Calculated properties

stannite copper cadmium tin sulfide [I4̄2m, tetragonal] by DFT-PBE -> volumetric mass density 4.63 g/cm³, decomposition energy (negative if stable) 8 meV atom⁻¹, cohesive energy 3.32 eV per atom, DOS at the Fermi level 0.006 per eV per atom; vs expt.: density = 4.75 g/cm³ (tetragonal)